First-principles data

* Cu2Ni3Sn2 (C2/m), +0.75% (001) biaxial strain: r2SCAN meta-GGA maximum first-shell bond length around tin 2.596 Å, strain along the (001) plane normal -0.765 %
* Cu4Ag2PdIn3Sn2 (Pm), +2% uniaxial deformation along [001]: r2SCAN meta-GGA maximum first-shell bond length around tin 3.282 Å, mean lateral strain ε_lat -0.727 %
* Sn5Pb2Si3 (Imm2), +1% (001) biaxial strain: r2SCAN meta-GGA maximum first-shell bond length around tin 2.880 Å
* V2MoSn (Ama2), -0.75% biaxial strain in the (010) plane: r2SCAN meta-GGA maximum first-shell bond length around tin 2.848 Å, strain along the (010) plane normal 0.743 %
* Cu4Cd2SnSiS2Se6 (Cm), +3% uniaxial deformation along [001]: HSE06 hybrid DFT maximum first-shell bond length around tin 2.541 Å, mean lateral strain ε_lat -1.092 %
* CdSnO2 (Pmn21), +1.5% uniaxial deformation along [010]: r²SCAN+rVV10 maximum first-shell bond length around tin 2.167 Å, mean lateral strain ε_lat -0.202 %
* Pb3ZrTiSnO9 (Cm), -1% (010) biaxial strain: r2SCAN meta-GGA maximum first-shell bond length around tin 2.100 Å, strain along the (010) plane normal 0.671 %
* Mn3Sn2 (Pnma), -2.25% (001) biaxial strain: GGA-PBEsol maximum first-shell bond length around tin 3.123 Å, strain along the (001) plane normal 1.647 %
* Ni3Sn4 (C2/m), -1.2% uniaxial deformation along [100]: r2SCAN meta-GGA maximum first-shell bond length around tin 2.930 Å, mean lateral strain ε_lat 0.303 %
* alpha-PbO2-type SnO2 (Pbcn): r2SCAN meta-GGA maximum first-shell bond length around tin 2.111 Å
* Ge2Sn2TeSSe2 (Cm), pressurized to 1 GPa: r²SCAN+rVV10 maximum first-shell bond length around tin 3.180 Å, ΔV/V0 -3.951 %
* SnGePb4 (Cm), -1% uniaxial deformation along [010]: r2SCAN meta-GGA maximum first-shell bond length around tin 2.928 Å, mean lateral strain ε_lat 0.341 %
* alpha-SnS (Pnma), -1.6% biaxial strain in the (001) plane: r2SCAN meta-GGA maximum first-shell bond length around tin 2.646 Å, strain along the (001) plane normal 2.430 %
* SnGeSe2 (Pmn21), -0.5% uniaxial deformation along [100]: r²SCAN+rVV10 maximum first-shell bond length around tin 2.764 Å, mean lateral strain ε_lat 0.218 %
* TiSnS2Se2 (Cm), -1.6% uniaxial deformation along [010]: r²SCAN+D3(BJ) maximum first-shell bond length around tin 2.701 Å, mean lateral strain ε_lat 0.472 %
* Ti3Sn2N5 (C2/m), -1% (010) biaxial strain: r2SCAN meta-GGA maximum first-shell bond length around tin 2.312 Å, strain along the (010) plane normal 0.328 %